## the reaction CH3C(O)CHCCHC* + O* → CH2C(O)CHCCHC* + OH* on Ru(0001)
r2SCAN+rVV10//rev-vdW-DF2 results
remark: not checked against measurements
Δ$_r$E for separately adsorbed species: 0.39 eV

## Cp(ads) → cyclo[CCHCHCHCH](ads) + H(ads) on the W(110) surface
RPBE//rev-vdW-DF2 results
remark: not checked against measurements
Δ$_r$E for separately adsorbed species: -0.27 eV

## surface reaction SiH$_2$OH_ads → SiHOH_ads + H_ads on single-crystal Mo(321)
rev-vdW-DF2 results
remark: not checked against measurements
Δ$_r$E for separately adsorbed species: -0.40 eV

## amorphous SiO$_2$ surface bearing 4.1 OH groups per nm², reaction [C2H3O2]* + Hf(NEtMe)4 → NEtMe* + [C2H3O2]Hf(NEtMe)3 (Hf(NEtMe)4 = tetrakis(ethylmethylamido)hafnium) at a full inhibitor layer of acetic acid (bound by AcOH + OH* → C2H3O2* + H2O; 3.4 per nm²), 1.45 nm² cell
ωB97M-V//r2SCAN+rVV10 results
remark: not checked against measurements; one patch of a glass that a learned potential made; the slab has a lower form
reaction energy to the adsorbed products, relative to the separated reactants: -1.79 eV
net reaction energy with reactants and products at infinite separation: -0.69 eV

## the reaction Al(CH3CH(CH3)O)(N(CH3)2)* → Al(N(CH3)2)* + CH3CH(CH3)O* on Al-terminated γ-TiAl(110)
rev-vdW-DF2 results
remark: this method puts whole depositions too far uphill
Δ$_r$E for separately adsorbed species: 0.53 eV

## dissociation of Ir(acac)2* into Ir(acac)* and acac* on the Ir(111) surface, acac: acetylacetonate
optB88-vdW//rev-vdW-DF2 results
remark: this method puts whole depositions too far uphill
Δ$_r$E for separately adsorbed species: 0.03 eV

## β-Si$_3$N$_4$(0001) with mixed OH/NH termination (6.0 and 6.0 groups per nm², respectively), reaction O-H* + HfCp2Cl2 → O-Hf(C5H5)Cl2* + CpH (HfCp2Cl2 = dichlorobis(cyclopentadienyl)hafnium), 1.50 nm² cell
r2SCAN+rVV10 results
remark: not checked against measurements; the slab has a lower form
reaction energy to the adsorbed products, relative to the separated reactants: -0.61 eV
net reaction energy with reactants and products at infinite separation: -0.45 eV
E$_{des}$ of the gaseous product: 0.16 eV

## surface reaction N$_2$H$_4$(ads) + F(ads) → NH$_2$NH(ads) + HF(ads) on Mo/N-terminated β-Mo$_2$N(001)
RPBE//rev-vdW-DF2 results
remark: not checked against measurements
Δ$_r$E for separately adsorbed species: 0.87 eV

## the reaction HI* + Cl* → HCl* + I* on Cu(111)
rev-vdW-DF2 results
remark: not checked against measurements
Δ$_r$E for separately adsorbed species: -0.47 eV

## clean Rh(111), etch step ClF3(g) → Cl (on 3 Rh) + 2 F (each on 1 Rh) + F (on 3 Rh) (ClF3 breaking its Cl-F bond), 0.99 nm² cell
RPBE//r2SCAN+rVV10 results
remark: not checked against measurements; its electronic state is in doubt; r2SCAN+rVV10's magnetism here may be an artefact
reaction energy with the separated reactants as the zero of energy: -6.12 eV

## reaction Ti(N(CH3)2)4* → Ti(N(CH3)2)3* + N(CH3)2* on Si-terminated C54-TiSi2(111) precovered with 8.8 Si per nm², 1.82 nm² cell
optB88-vdW//rev-vdW-DF2 results
remark: this method puts whole depositions too far uphill; the surface itself rearranges; the search may have missed a lower arrangement of the layer
Δ$_r$E for separately adsorbed species: -0.51 eV

## the reaction SiH4* → SiH3* + H* on Si-terminated Mo3Si(110)
RPBE//rev-vdW-DF2 results
remark: not checked against measurements
Δ$_r$E for separately adsorbed species: 0.23 eV

## Si(100)-(2×1) passivated with one H per dimer atom (two per dimer), etch step (*Si)SiCl3 + HCl(g) → *SiH + SiCl4(g) (HCl breaking the last Si-Si back bond; once the site has reacted with 2 HCl), 1.18 nm² cell
HSE06-D3(BJ)//r2SCAN+rVV10 results
remark: not checked against measurements; other bonds change too
reaction energy ΔE = E(separated products) − E(separated reactants): -0.65 eV
energy of reaction from the isolated reactants to the adsorbed products, without desorption: 0.52 eV

## CH$_3$C(CH)CH(ads) → CH$_3$C(C)CH(ads) + H(ads) on ε-TaN(10$\bar{1}$1) (N termination)
optB88-vdW//rev-vdW-DF2 results
remark: not checked against measurements
Δ$_r$E for separately adsorbed species: -0.10 eV

## I atom transfer from adsorbed SiFI to the Si-terminated NbSi$_2$(10$\bar{1}$2) surface, leaving SiF*
RPBE//rev-vdW-DF2 results
remark: not checked against measurements
Δ$_r$E for separately adsorbed species: -0.96 eV

## otherwise clean Si(001)-(2×1) with one Ga substituent in the nearest equivalent top site unbonded to the site, reaction Cl* + H* → HCl(g) (recombinative desorption) at the two atoms of one dimer (Si-Cl and Si-H), 2.36 nm² cell
RPBE//r2SCAN+rVV10 results
remark: not checked against measurements
energy of reaction to the separated products: 2.34 eV

## amorphous Al2O3 with 7.2 OH per nm², reaction O-H* + Mo(NtBu)2(NMe2)2 → O-Mo(NtBu)2(NMe2)* + HNMe2 (Mo(NtBu)2(NMe2)2 = bis(tert-butylimido)bis(dimethylamido)molybdenum) at a full inhibitor layer of acetylacetone (enol) (bound by Hacac + OH* → C5H7O2* + H2O; 3.6 per nm²), less one molecule per cell,, 1.11 nm² cell
rev-vdW-DF2//r2SCAN+rVV10 results
remark: not checked against measurements; one patch of a glass that a learned potential made; the slab has a lower form
reaction energy to the adsorbed products, relative to the separated reactants: 0.65 eV
net reaction energy with reactants and products at infinite separation: 0.81 eV